Computed values

We ran HSE06 on WCuAl (Imma) and found that its calculated VBM–CBM gap is 0.00 eV. When SbSe (P-3m1) is calculated with rev-vdW-DF2, the mass per unit volume is 5.994 g/cm^3, the average nearest-neighbor distance is 2.873 Å, the unit cell dimension a is 4.119 Å, the unit-cell parameter c is 22.71 Å and the Se-site bond distance averaged over the first neighbor shell is 2.923 Å. When Br6CsOs (No. 166) (at 1 GPa) is calculated with rSCAN, the maximum spin magnetic moment on a single atom is 2.057 μ_B. When MgNa2S4Si (No. 121) is calculated with GGA-PBEsol, the incompressibility is 35 GPa. We ran r²SCAN on AgAuGa2Te8 (No. 2) (remark: doubtful: it includes the strain energy of another functional's geometry) and found that its formation energy from the elements is -0.07 eV/atom. We ran HSE12s on LiTiPtGa (F-43m) (on the lattice of LiZrPtGa) and found that its electron effective mass is 2.29 m_e. When PbMn2Cl6 (P-31m) (+2% uniaxial strain along [0001], other dimensions held) is calculated with HSE06, the maximum spin magnetic moment on a single atom is 4.560 μ_B. When AuCoIn (No. 74) is calculated with r²SCAN (remark: doubtful), the average DOS within approximately ±0.2 eV of the Fermi level is 0.523 states/eV per atom.